Q: What does a calculation of effective masses (r²SCAN on HSE06's structure, without spin-orbit coupling) give for cubic silicon nitride?
A: The direction-averaged hole mass is 0.89 m_0, the electron density-of-states effective mass is 0.84 m_0, the m*e along the lightest axis is 0.40 m_0, the maximum directional electron effective mass is 0.40 m_0, the vertical energy gap from the conduction band edge to the next band up is 0.00 eV and the m*_DOS,h is 7.16 m_0.
In the lab, Si3N4 (amorphous) shows an electron mass of 0.5 m_e (film, approximate value).